Simulation summary

With DFT (PBEsol), we obtain for Sc4GeSe3 (space group P2/c) (-2% biaxial strain in the (001) plane) a mean density of states in a window of roughly ±0.4 eV centred on E$_F$ of 0.397 states/eV per atom, an E$_{strain}$ of 7.035 meV atom⁻¹ and a mean in-plane stress (negative in compression) of -2.782 GPa.
With vdW-DF2, we obtain for HfGa2-type TiAl$_2$ a mean density of states in a window of roughly ±0.4 eV centred on E$_F$ of 0.461 states/eV per atom.
With r²SCAN-L, we obtain for ScSi$_2$ (space group No. 225) a mean density of states in a window of roughly ±0.2 eV centred on E$_F$ of 0.502 states/eV per atom, a mean Fermi velocity ⟨v$_F$⟩ of 7.282 10⁵ m/s and a structural energy difference relative to the Cmcm form of 589.5 meV atom⁻¹.
With MACE-MPA-0 (machine-learned potential), we obtain for CoGe$_2$ (space group No. 64) a V/N of 14.6 Å^3/atom.